Q: What does PBE+D3(BJ) give for NbReS₄ [P-6m2, no. 187]?
A: The net magnetization is 0.04 μB/atom.

Q: What does PBEsol give for TiHf₂NbO₈ [Pmmm, no. 47] ((100) in-plane biaxial strain of +1.2%)?
A: The net magnetization is 0.03 μB/atom.

Task: estimate the LDA result for HgMnTe₂ [P-3m1, no. 164] (lattice fixed to that of CdMnTe₂).
Answer: net magnetization 0.97 μB/atom

Q: What does LDA give for a sheet of FeBr2 (+2% biaxial strain in its plane)?
A: The net magnetization is 1.33 μB/atom.